formula  symmetry  method  MLIP-optimized volume [Å^3/atom]  formation energy after relaxation with a machine-learned potential only [eV/atom]  distance to the convex hull for the structure optimised solely with a machine-learnt potential [meV per atom]
Pb<sub>2</sub>InF<sub>7</sub>  R-3  the learned potential PET-MAD, at its own relaxed structure and not DFT's  18.40  -2.547  156
KRh<sub>3</sub>GeAs<sub>2</sub>  Immm  the learned potential PET-MAD, at its own relaxed structure and not DFT's  23.22  -0.581  89
Nb3Si2O8  R3m  the learned potential PET-MAD, at its own relaxed structure and not DFT's  11.02  -2.610  109
CaPtSb  P2<sub>1</sub>3  the learned potential PET-MAD, at its own relaxed structure and not DFT's  25.72  -0.984  101
HfSnN<sub>2</sub>  P-3m1  a learned potential, which relaxed it where DFT didn't  15.23  -0.827  223
PbCoTe<sub>2</sub>O<sub>6</sub>  P2<sub>1</sub>/c  a learned potential, which relaxed it where DFT didn't  14.46  -1.167  65
IrBC4N4  C2/m  a learned potential, which relaxed it where DFT didn't  13.58  0.133  412
Lu<sub>3</sub>Pt<sub>6</sub>Al<sub>5</sub>  Immm  a learned potential, which relaxed it where DFT didn't  17.13  -1.080  100